DFT results

r²SCAN gives Hf2CN in R-3m, rhombohedral a hyperbolic bandwidth of 0.00 eV and a mean interband ε″ (800–2500 nm) of 2.4.

r²SCAN gives PrNiIn4 in Cmcm, orthorhombic a hyperbolic bandwidth of 0.00 eV and a mean interband ε″ (800–2500 nm) of 43.

r²SCAN gives La4Y3Mg in P4/mmm, tetragonal a hyperbolic bandwidth of 0.00 eV and a mean interband ε″ (800–2500 nm) of 38.

r²SCAN predicts that CaAu2Zn3 in P6/mmm, hexagonal has a hyperbolic bandwidth of 0.00 eV and a mean interband ε″ (800–2500 nm) of 35.

r²SCAN predicts that Ca4PtZn in C2/c, monoclinic has a hyperbolic bandwidth of 0.00 eV and a mean interband ε″ (800–2500 nm) of 38.

r²SCAN gives ScMgPt4Ga2 in P4/mmm a hyperbolic bandwidth of 0.00 eV and a mean interband ε″ (800–2500 nm) of 25.

r²SCAN predicts that YPdAsO in P4/nmm, tetragonal has a hyperbolic bandwidth of 1.45 eV and a mean interband ε″ (800–2500 nm) of 8.4.

r²SCAN predicts that Ba3Rh2In3 in Cmcm, orthorhombic has a hyperbolic bandwidth of 0.00 eV and a mean interband ε″ (800–2500 nm) of 33.

r²SCAN gives SrMg11 in I41/amd, tetragonal a hyperbolic bandwidth of 0.00 eV and a mean interband ε″ (800–2500 nm) of 85.

r²SCAN gives Ag4Zn3Ga in P4/mmm, tetragonal a hyperbolic bandwidth of 0.00 eV and a mean interband ε″ (800–2500 nm) of 28.

r²SCAN gives BaRh2Sn2 in P4/nmm, tetragonal a hyperbolic bandwidth of 0.00 eV and a mean interband ε″ (800–2500 nm) of 40.

r²SCAN predicts that Sc2MgHfRh4 in R-3m, rhombohedral has a hyperbolic bandwidth of 0.00 eV and a mean interband ε″ (800–2500 nm) of 43.

r²SCAN gives Nb6Pd5Au in Immm, orthorhombic a hyperbolic bandwidth of 0.00 eV and a mean interband ε″ (800–2500 nm) of 47.

r²SCAN gives V5Mo4Au in P4/mmm, tetragonal a hyperbolic bandwidth of 0.00 eV and a mean interband ε″ (800–2500 nm) of 66.

r²SCAN predicts that BaPt2Ga4 in Immm, orthorhombic has a hyperbolic bandwidth of 0.00 eV and a mean interband ε″ (800–2500 nm) of 35.

r²SCAN gives Y3Ir2Ga in P4/mmm, tetragonal a hyperbolic bandwidth of 0.00 eV and a mean interband ε″ (800–2500 nm) of 37.